r2SCAN gives a neutral missing Hf atom (site 2 of 3) in Hf₅ZrC₂N₄ [P3̄m1, #164] (cell size N_atoms = 36) an electronic DOS in a window of about ±0.4 eV centered on the Fermi energy of 0.217 states/eV per atom.